First-principles data

| crystal | case | theory | remark | result |
|---|---|---|---|---|
| amorphous phase of In-Ga-Zn-O with 2:1:2 cation stoichiometry | O atom (of those within 4 Å) whose 1s level changes most at an O vacancy (charge +2) | HSE06 ΔSCF on r2SCAN geometries | not checked against measurements; a learned potential made the glass; without the cell's charged background, about 0.2 eV higher per unit of positive charge; some sites include a lasting rearrangement of the glass | mean shift in O 1s core-electron binding energy (ΔCEBE) across 16 sites, measured from the oxygen average in the defect-free film 0.28 eV; O 1s core-level binding energy shift relative to the O average in the defect-free film (minimum over 16 sites) -0.76 eV; maximum ΔEB(O 1s) over 16 sites, referenced to the mean for O in the defect-free film 0.92 eV |
| amorphous phase of In-Ga-Zn-O with 2:3:1 cation stoichiometry | O atom (of a hydroxyl; neighbours In at 2.18 Å (which has 6 O), In at 2.35 Å (6 O), In at 2.36 Å (6 O); H at 0.974 Å; 0.97 Å from the defect) at interstitial H (charge +1; as a hydroxyl; nearest metals In at 2.7 Å, In at 2.8 Å, In at 2.9 Å, In at 2.9 Å and In at 3.0 Å) | r2SCAN ΔSCF | a learned potential made the glass; without the cell's charged background, about 0.2 eV higher per unit of positive charge | oxygen 1s core-level binding energy minus its mean value in the film without defects 1.45 eV |
| amorphous gallium zinc oxide with an atomic Ga:Zn ratio of 2:1 | O atom (neighbours Ga at 1.86 Å (which has 4 O), Ga at 1.95 Å (5 O), Ga at 1.99 Å (3 O); 2.07 Å from the defect) at an O vacancy holding two H (charge 0; as two H on metals; the missing O was bonded to 3 Ga; nearest metals Ga at 1.6 Å, Ga at 2.2 Å, Ga at 3.1 Å, Zn at 3.2 Å and Ga at 3.3 Å) | r2SCAN ΔSCF | not checked against measurements; a learned potential made the glass | oxygen 1s core-level binding energy minus its mean value in the film without defects 0.47 eV |
| argutite (germanium dioxide) | Nb dopant on a Ge site, charge +1, atom: O with 2 Ge at 1.89 Å and 1 Nb at 1.97 Å, 2.0 Å from the defect | PBEsol ΔSCF on r2SCAN geometries | such values missed their lab check | ΔBE(O 1s) vs. defect-free bulk 0.41 eV |